The etch step *In + *OH + HBr(g) → *In-Br + H2O(g) (HBr turning OH into H2O, with its Br going to In; once the site has reacted with 1 HBr) on uncovered amorphous InGaZnO4 surface (periodic surface cell, 1.16 nm² in area) was studied in r²SCAN+rVV10 (remark: one patch of a glass that a learned potential made; the reference surface relaxed to a lower form), where its In-Br distance at the transition state (a bond that the reaction forms) equals 2.83 Å, its O-H distance at the transition state (a bond that the reaction forms) equals 1.47 Å, its Br-H distance at the transition state (a bond that the reaction breaks) equals 1.54 Å, its O-In distance at the transition state (a bond that the reaction breaks) equals 2.22 Å, its O-Ga distance at the transition state (a bond that the reaction breaks) equals 1.92 Å and its lower bound on the transition state's imaginary frequency equals 256 cm-1.